crystal; space group; system; functional; remark; result
zinc-blende GaSb; F-43m, No. 216; Si replacing Sb adjacent to a Sb-site vacancy, charge 0, atom: Sb with 4 Ga at 2.61 to 2.68 Å, 4.4 Å from the defect; HSE06 ΔSCF on r²SCAN geometries; "such values missed their lab check, which had only other elements; one k-point can split like atoms by about 0.3 eV"; Sb 3d core-level shift (CLS) referenced to the ideal bulk crystal 0.13 eV
C-type Y2O3; -; Ni replacing Y, 6-fold O-coordinated Y site, mean distance 2.28 Å, total magnetic moment 1 μB for q = -2 and 0 μB for q = -3, metastable configuration for q = -3; DFT-HSE06; "it has rearranged away from the named sites; a lower electronic state was found; one charge would lose its carrier to a band; one vibration describes it poorly; such values missed their lab check"; "HR factor, q = -2, starting at the q = -3 geometry 47; ħω_eff, charge state q = -2, along the -2/-3 configuration coordinate 26 meV; HR factor, q = -3, starting at the q = -2 geometry 63; ħω_eff, charge state q = -3, along the -2/-3 configuration coordinate 23 meV"
a-InGaZnO (In:Ga:Zn = 2:1:3); -; Zn atom (bonded to 4 O at 1.86 to 2.03 Å), quenched structure 3, no defects; LAK on r²SCAN geometries; "such values missed their lab check; a learned potential made the glass"; ⁶⁷Zn quadrupolar coupling constant C_Q 25.7 MHz
reaction Al(hfac)(CH3)2* → Al(CH3)2* + hfac* on Al/Cu-terminated η2-CuAl(001) (axes b < c < a); -; hfac: hexafluoroacetylacetonate; rev-vdW-DF2; this method puts whole depositions too far uphill; surface reaction energy ΔE, each adsorbate in its own cell 0.79 eV
short-circuited Al(111)/wurtzite Al0.67Sc0.33N(0001)/Al(111) capacitor; -; 8 cation planes thick, ordered alloy with zigzag chains of the rarer cation, fcc Al strained to fit the film, abrupt single-domain model, polarized from bottom to top, with one N vacancy in the layer of cation plane 7 from the bottom, one per 55 Å², neutral cell; LDA on r²SCAN+rVV10 geometries; "not checked against measurements; an electrode reconstructed"; formation energy of a vacancy with respect to N2 at 0 K, without correction 4.66 eV
In-Ga-O in the amorphous phase (In:Ga at. ratio 2:1); -; "Ga atom (bonded to 4 O; 3.32 Å from the defect) at two interstitial H from a split H2 (charge 0; as one H on metal and a hydroxyl; the metals nearest to either H are In at 1.7 Å, Ga at 2.5 Å, In at 2.7 Å, In at 2.8 Å and In at 3.0 Å)"; DFT-r2SCAN; "not checked against measurements; a learned potential made the glass; with the core hole its sign may differ"; "initial-state contribution to the Ga 1s binding energy shift from the average over Ga atoms in the defect-free film -0.01 eV; ΔEB(Ga 1s, initial state) with respect to the same site in the defect-free cell -0.22 eV"
atomic H adsorbed on Al-terminated θ-CuAl2(001) precovered with 8.2 N per nm²; -; 1.46 nm² cell; rev-vdW-DF2; "the surface itself rearranges; the layer rearranges into a lower form than its reference; the search may have missed a lower arrangement of the layer; may include a further rebuilding of the surface"; "Bader charge on the adsorbate (net) -0.81 e; work function change upon adsorption, ΔΦ -0.01 eV; highest harmonic vibrational frequency of the adsorbate 1196 cm-1"
AlGaSb2; P-4m2, No. 115; Sr replacing Al, ordered phase of the alloy; DFT-HSE06; "a further charge may be stable; not checked against measurements"; "highest thermodynamically stable charge state 0.00 e; lower limit of the stable charge states -1 e"
a-InGaZnO (In:Ga:Zn = 2:3:1); -; O atom (bonded to 3 Ga at 1.86 to 2.09 Å), quenched structure 7, no defects; r²SCAN with semicore states; "such values missed their lab check; a learned potential made the glass"; C_Q (e²qQ/h) of ¹⁷O 4.21 MHz
Zr in place of one Si atom 2.1 Å below the Sc-terminated ScSi(010) surface; -; axes c < a < b, Zr relaxes off the site; r²SCAN+rVV10 on rescaled rev-vdW-DF2 geometries; "the same calculation in rev-vdW-DF2 missed its lab check on pure metals; a host atom moved far off its site; reference state: run without spin, though it may be magnetic"; segregation energy E_seg with respect to the same type of site at a depth of 5.4 Å (negative if this site is favoured) -0.82 eV
a-InGaZnO (In:Ga:Zn = 3:2:1); -; "O atom (bonded to 1 In and 2 Ga; 3.07 Å from the defect) at an O vacancy holding two H (charge +2; as one H on metal and a hydroxyl; the missing O was bonded to 2 In, 1 Ga and 1 Zn; nearest metals Zn at 1.8 Å, Ga at 1.9 Å, In at 2.8 Å, In at 2.8 Å and In at 3.2 Å)"; DFT-r2SCAN; "not checked against measurements; a learned potential made the glass; without the cell's charged background, about 0.2 eV higher per unit of positive charge; with the core hole its sign may differ"; "initial-state contribution to the O 1s binding energy shift from the average over O atoms in the defect-free film 0.32 eV; ΔEB(O 1s, initial state) with respect to the same site in the defect-free cell 0.23 eV"
Ta4N5; I4/m; Ti on Ta's site, rich limits set by the pure elements or spontaneous vacancies, ignoring other compounds; RPBE on r²SCAN geometries; not checked against measurements; "solution energy of Ti under Ta-rich conditions, relative to bulk Ti -1.32 eV; solution energy of Ti under N-rich conditions, relative to bulk Ti -3.09 eV"